LaNaO6Pt2 [P21/m], wavelength: 288
functional: DFT-HSE06
index of refraction at λ = 288 nm (HSE06): 2.91
birefringence at 288 nm from the HSE06 band structure: 0.498